Simulation summary

Calculations on SeOF2 in Pca21 with at 0 K, r²SCAN+D4 yield a maximum n³r (clamped) of 58.7 pm/V, a clamped (n³r/ε)_max with ε along the field of 12.68 pm/V and a largest linear electro-optic coefficient at constant strain of 13.72 pm/V.